Within HSE06, Ca2 O4 Ti1 in Pbca, no. 61 is found to have a theoretical band gap of 3.99 eV.

Cu1 Nd1 Rh1 in Pnma, no. 62 (spin-orbit: if heavy) was studied in r²SCAN with the coupling to phonons, where its Sommerfeld coefficient γ in r2SCAN, with any correction for spin-orbit coupling equals 3.65 mJ/(mol K²).

Within r2SCAN, Ba5YO6 in C2/m is found to have a phonon-limited resistivity at 300 K along the best direction in r2SCAN, with any correction for spin-orbit coupling of 39.55 μΩ cm.

The (312) surface of Hf4AlP in I422 was studied in r2SCAN, where its surface energy equals 2.17 J/m².